When BaCaAu2As2 (P-3m1) is calculated with DFT (PBEsol), the elastic constant C44 is 29.48 GPa, the Poisson's ratio (Hill average) is 0.265, the longitudinal speed of sound in a polycrystal is 3.678 km/s, the transverse speed of sound in a polycrystal is 2.081 km/s and the elastic Debye temperature is 239.1 K.

We ran MACE-MPA-0 (machine-learned potential) on CaZnO2 (P3121) and found that its elastic constant C44 is 26.50 GPa, its Poisson's ratio (Hill average) is 0.394, its longitudinal speed of sound in a polycrystal is 5.653 km/s, its transverse speed of sound in a polycrystal is 2.366 km/s and its elastic Debye temperature is 327.4 K.

When trigonal NbW₆CN₆ (P3m1, No. 156) is calculated with PET-OMat-S (machine-learned potential), the elastic constant C44 is 102.9 GPa and the Poisson's ratio (Hill average) is 0.314.

When tetragonal TiMo₂Ga₂ (P4/mbm, No. 127) is calculated with MACE-MPA-0 (machine-learned potential), the elastic constant C44 is 115.5 GPa, the Poisson's ratio (Hill average) is 0.314, the longitudinal speed of sound in a polycrystal is 6.115 km/s, the transverse speed of sound in a polycrystal is 3.183 km/s and the elastic Debye temperature is 426.3 K.

We ran PET-MAD-S 1.6 (machine-learned potential) on tetragonal Pd₉GaSn₂ (P4/mmm, No. 123) and found that its elastic constant C44 is 68.04 GPa and its Poisson's ratio (Hill average) is 0.333.

When tetragonal BaAgCuSb₂ (P4/nmm, No. 129) is calculated with PET-OMat-S (machine-learned potential), the elastic constant C44 is 27.44 GPa, the Poisson's ratio (Hill average) is 0.315, the longitudinal speed of sound in a polycrystal is 3.416 km/s, the transverse speed of sound in a polycrystal is 1.775 km/s and the elastic Debye temperature is 200.6 K.

We ran MACE-MPA-0 (machine-learned potential) on rhombohedral AlSnS₂ (R3̄m, No. 166) and found that its elastic constant C44 is 3.69 GPa and its Poisson's ratio (Hill average) is 0.340.

When SrCrNiP2 (I-4m2) is calculated with MACE-MPA-0 (machine-learned potential), the elastic constant C44 is 20.90 GPa, the Poisson's ratio (Hill average) is 0.285, the longitudinal speed of sound in a polycrystal is 4.387 km/s, the transverse speed of sound in a polycrystal is 2.406 km/s and the elastic Debye temperature is 306.2 K.

When Ti2MoFe (P4/mmm) is calculated with PET-OMat-S (machine-learned potential), the elastic constant C44 is 43.45 GPa, the Poisson's ratio (Hill average) is 0.367, the longitudinal speed of sound in a polycrystal is 5.817 km/s, the transverse speed of sound in a polycrystal is 2.663 km/s and the elastic Debye temperature is 366.9 K.

We ran PET-MAD-S 1.6 (machine-learned potential) on tetragonal Hf₂IrSi₂ (P4/mbm, No. 127) and found that its elastic constant C44 is 103.7 GPa, its Poisson's ratio (Hill average) is 0.247, its longitudinal speed of sound in a polycrystal is 4.806 km/s, its transverse speed of sound in a polycrystal is 2.784 km/s and its elastic Debye temperature is 364.1 K.

When VGaO2 (R-3m) is calculated with PET-MAD-S 1.6 (machine-learned potential), the elastic constant C44 is 116.8 GPa, the Poisson's ratio (Hill average) is 0.224, the longitudinal speed of sound in a polycrystal is 7.513 km/s, the transverse speed of sound in a polycrystal is 4.479 km/s and the elastic Debye temperature is 675.4 K.

When Ba6PtNi (P-31c) is calculated with PET-OMat-S (machine-learned potential), the elastic constant C44 is 7.14 GPa, the Poisson's ratio (Hill average) is 0.265, the longitudinal speed of sound in a polycrystal is 2.216 km/s, the transverse speed of sound in a polycrystal is 1.254 km/s and the elastic Debye temperature is 113.4 K.

We ran MACE-MPA-0 (machine-learned potential) on tetragonal Ti₄CoAg (P4/mmm, No. 123) and found that its elastic constant C44 is 73.13 GPa, its Poisson's ratio (Hill average) is 0.335, its longitudinal speed of sound in a polycrystal is 5.825 km/s, its transverse speed of sound in a polycrystal is 2.900 km/s and its elastic Debye temperature is 385.8 K.

We ran DFT (r2SCAN) on ZrMnCu4 (F-43m) and found that its elastic constant C44 is 72.10 GPa, its highest zone-centre vibration of the computed cell is 326.1 cm⁻¹, its largest spin moment on one atom is 4.168 μB, its orbital moment of the most magnetic element is 0.007 μB, its Poisson's ratio (Hill average) is 0.294 and its longitudinal speed of sound in a polycrystal is 5.321 km/s.

We ran MACE-MPA-0 (machine-learned potential) on ScRh2Sn (P4/mmm) and found that its elastic constant C44 is 57.72 GPa, its Poisson's ratio (Hill average) is 0.340, its longitudinal speed of sound in a polycrystal is 4.901 km/s, its transverse speed of sound in a polycrystal is 2.412 km/s and its elastic Debye temperature is 315.5 K.

When tetragonal Hf₅Zn (P4/mmm, No. 123) is calculated with MACE-MPA-0 (machine-learned potential), the elastic constant C44 is 68.76 GPa, the Poisson's ratio (Hill average) is 0.340, the longitudinal speed of sound in a polycrystal is 3.634 km/s, the transverse speed of sound in a polycrystal is 1.789 km/s and the elastic Debye temperature is 217.0 K.

We ran PET-OMat-S (machine-learned potential) on trigonal Co₄Ag₅Cu₃ (P3m1, No. 156) and found that its elastic constant C44 is 25.64 GPa and its Poisson's ratio (Hill average) is 0.369.

We ran PET-MAD-S 1.6 (machine-learned potential) on tetragonal Sr₂MgPd₄Sb₃ (P4̄m2, No. 115) (remark: doubtful: the cell is unstable against strain in DFT) and found that its elastic constant C44 is 21.06 GPa and its Poisson's ratio (Hill average) is 0.357.

When tetragonal NbNO (I4₁md, No. 109) is calculated with SevenNet-l3i5 (machine-learned potential), the elastic constant C44 is 15.77 GPa, the Poisson's ratio (Hill average) is 0.398, the longitudinal speed of sound in a polycrystal is 6.867 km/s, the transverse speed of sound in a polycrystal is 2.824 km/s and the elastic Debye temperature is 398.2 K.

We ran SevenNet-0 (machine-learned potential) on tetragonal CrCoPt₂ (I4/mmm, No. 139) (remark: not the ground state) and found that its elastic constant C44 is 77.37 GPa, its Poisson's ratio (Hill average) is 0.349, its longitudinal speed of sound in a polycrystal is 4.186 km/s, its transverse speed of sound in a polycrystal is 2.013 km/s and its elastic Debye temperature is 281.3 K.

When trigonal SrRu₂O₆ (P3̄1m, No. 162) is calculated with DFT (PBEsol), the elastic constant C44 is 38.16 GPa, the Poisson's ratio (Hill average) is 0.329, the longitudinal speed of sound in a polycrystal is 5.372 km/s, the transverse speed of sound in a polycrystal is 2.711 km/s and the elastic Debye temperature is 380.2 K.

When tetragonal LaNiCuAl₂ (P4/nmm, No. 129) is calculated with SevenNet-0 (machine-learned potential), the elastic constant C44 is 26.46 GPa, the Poisson's ratio (Hill average) is 0.380, the longitudinal speed of sound in a polycrystal is 4.518 km/s, the transverse speed of sound in a polycrystal is 1.988 km/s and the elastic Debye temperature is 254.0 K.

When MnFe4Pt2Ni3 (P4mm) is calculated with PET-OMat-S (machine-learned potential), the elastic constant C44 is 109.0 GPa and the Poisson's ratio (Hill average) is 0.076.

We ran PET-MAD-S 1.6 (machine-learned potential) on YRuSb2 (P4/nmm) and found that its elastic constant C44 is 36.06 GPa, its Poisson's ratio (Hill average) is 0.288, its longitudinal speed of sound in a polycrystal is 4.226 km/s, its transverse speed of sound in a polycrystal is 2.305 km/s and its elastic Debye temperature is 269.3 K.

When tetragonal Co₄NiIn₅ (P4/mmm, No. 123) is calculated with DFT (r2SCAN) (remark: doubtful), the elastic constant C44 is 82.89 GPa, the Poisson's ratio (Hill average) is 0.290, the longitudinal speed of sound in a polycrystal is 4.716 km/s, the transverse speed of sound in a polycrystal is 2.566 km/s and the elastic Debye temperature is 345.0 K.

We ran MACE-MPA-0 (machine-learned potential) on Ti4V3C3N4 (R3m) and found that its elastic constant C44 is 203.9 GPa and its Poisson's ratio (Hill average) is 0.242.

We ran DFT (PBEsol) on tetragonal SrCa₂PSb (P4mm, No. 99) and found that its elastic constant C44 is 11.25 GPa, its Poisson's ratio (Hill average) is 0.257, its longitudinal speed of sound in a polycrystal is 4.088 km/s, its transverse speed of sound in a polycrystal is 2.337 km/s and its elastic Debye temperature is 239.5 K.

When tetragonal Hf₅Pd₃ (P4/mmm, No. 123) is calculated with MACE-MPA-0 (machine-learned potential), the elastic constant C44 is 71.04 GPa, the Poisson's ratio (Hill average) is 0.344, the longitudinal speed of sound in a polycrystal is 4.017 km/s, the transverse speed of sound in a polycrystal is 1.961 km/s and the elastic Debye temperature is 244.8 K.

We ran MACE-MPA-0 (machine-learned potential) on NiCu4Al2 (R3m) and found that its elastic constant C44 is 48.52 GPa, its Poisson's ratio (Hill average) is 0.330, its longitudinal speed of sound in a polycrystal is 5.211 km/s, its transverse speed of sound in a polycrystal is 2.626 km/s and its elastic Debye temperature is 376.7 K.

When tetragonal WFe₅Al₄ (P4/mmm, No. 123) is calculated with PET-OMat-S (machine-learned potential), the elastic constant C44 is 121.6 GPa, the Poisson's ratio (Hill average) is 0.279, the longitudinal speed of sound in a polycrystal is 6.258 km/s, the transverse speed of sound in a polycrystal is 3.465 km/s and the elastic Debye temperature is 499.5 K.

We ran PET-MAD-S 1.6+D3(BJ) (machine-learned potential) on rhombohedral Po₃Bi₂ (R3̄m, No. 166) and found that its elastic constant C44 is 25.92 GPa and its Poisson's ratio (Hill average) is 0.334.

When tetragonal HfMoN (P4/nmm, No. 129) is calculated with MACE-MPA-0 (machine-learned potential), the elastic constant C44 is 101.5 GPa, the Poisson's ratio (Hill average) is 0.312, the longitudinal speed of sound in a polycrystal is 6.253 km/s, the transverse speed of sound in a polycrystal is 3.271 km/s and the elastic Debye temperature is 460.7 K.